According to ωB97M-V/SMD//B3LYP-D4 with no outer waters, [Co(O2)(H2O)5]⁺(aq) (octahedral, quintet, ligand bound by 1 O; ligand, in any protonation state: peroxide) (remark: a ligand is largely a radical, so the oxidation state is only formal) has a Wiberg bond order from Co to the ligand's O of 0.22, a lowest Wiberg bond order from Co to water of 0.15 and a highest Wiberg bond order from Co to water of 0.16.